First-principles data

In6MoO12 in R-3, F on O's site, site 18f at 0.02 0.18 0.88, in the growth that favours it most / r2SCAN with HSE06 band edges (remark: further charges may be stable) / formation energy at the VBM for charge state +1 -3.18 eV
CuAu-type InGaAs2, S–Be defect pair (S_As–Be_Ga), an ordered alloy / DFT-HSE06 (remark: shallow levels aren't counted) / lowest-energy charge state throughout the bandgap 0 e
Ru2Si3 in Pbcn, (100) surface, ending in half a plane of Si over Si and Ru, from the bulk band edges / DFT-HSE06 / electron affinity χ 3.9 eV
KH3Se2O8 in P21/c, Pr on K's site / r2SCAN with HSE06 band edges (remark: further charges may be stable; 4f levels left out) / (2+/0) defect level above the top of the valence band 2.72 eV / (2+/0) defect level below the bottom of the conduction band 3.11 eV
Sr4Mn3O10(010) surface in Cmce, outermost layer O, subsurface Sr and Mn, from the bulk band edges / DFT-HSE06 / electron affinity χ 1.3 eV
Ba2NdRuO6(100) surface in C2/m, outermost layer O, subsurface 2 Ba, from the bulk band edges / DFT-r2SCAN (remark: 4f levels left out) / VBM depth below vacuum 3.4 eV
DyCuAs2(001) surface in P4/nmm, outermost layer half a layer of As, subsurface Dy / DFT-r2SCAN / workfunction 5.1 eV
GeSiO4 in P3_121, O monovacancy (V_O), site 6c at 0.11 0.7 0.28 / r2SCAN with HSE06 band edges (remark: further charges may be stable) / luminescence band width at 300 K for capture of an electron by the defect with charge +2 0.91 eV
SrGaAlS4 in P4/nbm, F dopant on a S site (F_S) / r2SCAN with HSE06 band edges / E_ZPL (hole capture, initial charge 0) 2.80 eV / reorganization energy for hole capture by the q = 0 defect 1.30 eV / mean phonon energy ħω for hole capture at q = 0 26 meV / classical activation barrier to radiationless hole capture at a centre of charge 0 0.43 eV / luminescence band maximum for radiative capture of a hole by the defect with charge 0 1.50 eV / free-to-bound emission linewidth at 300 K (hole capture in charge state 0) 0.64 eV
CdGa4As4S in R3m, Fe dopant on a Ga site (Fe_Ga), site 3a at 0 0 0.6 / r2SCAN with HSE06 band edges / ZPL of the conduction-band-to-defect transition (initial charge state 0) 0.72 eV / Franck-Condon shift dFC for capture of an electron by a center of charge 0 0.16 eV / ⟨ħω⟩ (e⁻ capture, initial q = 0) 29 meV / lower-bound Huang-Rhys factor for capture of an electron by the defect with charge 0 5.5 / classical barrier height Eb for radiationless electron capture at defect charge 0 0.49 eV / luminescence peak if a centre of charge 0 captures an electron radiatively 0.56 eV
TiSnO4 in I41md, interstitial H, in the growth that favours it most / r2SCAN with HSE06 band edges (remark: further charges may be stable) / formation energy at the VBM for charge state +1 -2.04 eV / formation energy at the VBM for charge state 0 1.14 eV
Mg2In2Se4S in P-3m1 / DFT-HSE06 / theoretical band gap energy Eg of the free-standing monolayer 2.00 eV
GdCo2Si2(001) surface in I4/mmm, outermost layer half a layer of Gd, subsurface Si / DFT-r2SCAN / direction-averaged surface stress (tensile positive) 1.0 N/m
CaIn2O4 in Fd-3m, (311) surface, ending in half a plane of In over 3 O, from the bulk band edges / DFT-r2SCAN / VBM depth below vacuum 5.8 eV
BiScO3 in Pnma, neutral O vacancy, site 8d at 0.01 0.65 0.47, O-rich / DFT-r2SCAN / unrelaxed formation energy E_f 5.01 eV / variation of the total magnetic moment 0.0 μB
BaSi2O2N2 in Pbcn, Ba diffusion via vacancies, ion charge: 2, path: the easiest / HSE06 on a learned potential's paths / barrier height for migration 0.76 eV
Ba2ZnO3(10-1) surface in C2/c, outermost layer BaZn, subsurface BaO2 / DFT-r2SCAN / outward relaxation of surface Ba atoms relative to the slab center -0.29 Å / outward relaxation of surface Zn atoms relative to the slab center -0.37 Å
SrCaCu2As2(10-11) surface in P-3m1, outermost layer half a layer of Ca, subsurface Cu, from the bulk band edges / DFT-r2SCAN / electron affinity χ 2.2 eV
Mn4Al11 in P-1, (100) surface, ending in half a plane of Al over Al and 2 Al / DFT-r2SCAN / direction-averaged surface stress (tensile positive) 0.4 N/m
CdZnSe2 in P-4m2, Al dopant on a Zn site (Al_Zn) / r2SCAN+rVV10 with HSE06 band edges / (+/0) defect level above the top of the valence band 1.82 eV / (+/0) defect level below the bottom of the conduction band 0.02 eV
Ag2Mo2O7 in P-1, N on O's site, site 2i at 0.14 0.75 0.84 / DFT-HSE06 / (3+/2+) defect level above the top of the valence band 0.15 eV / (3+/2+) defect level below the bottom of the conduction band 2.94 eV
ScNi2P2(101) surface in I4/mmm, outermost layer P, subsurface Ni / DFT-r2SCAN / surface energy γ 1.6 J m⁻²
SrMoO4 in P2_1/c, N dopant on an O site (N_O), site 4e at 0.34 0.6 0.01, in the growth that favours it most / r2SCAN with HSE06 band edges (remark: further charges may be stable) / formation energy at the VBM for charge state +3 -3.11 eV / formation energy at the VBM for charge state +2 -1.36 eV / formation energy at the VBM for charge state +1 0.48 eV / formation energy at the VBM for charge state 0 2.75 eV / formation energy at the VBM for charge state -1 5.34 eV
thortveitite-type Sc2Ge2O7 in C2/m, Sb on Ge's site / r2SCAN with HSE06 band edges (remark: The perfect crystal gains by a distortion that a defect or a carrier set off in another calculation, so it is probably unstable at 0 K, and these numbers are for the undistorted form) / (+/-) defect level above the top of the valence band 3.68 eV / (+/-) defect level below the bottom of the conduction band 2.65 eV